At the RPBE level, the (010) RhBi surface in #63 shows a CO adsorption energy using the revised PBE functional of Hammer, Hansen and Nørskov of -1.38 eV.
According to r2SCAN meta-GGA, La₆Nb₅SiO₂₄ in #2 has a cell volume per atom of 13.9 Å³ per atom.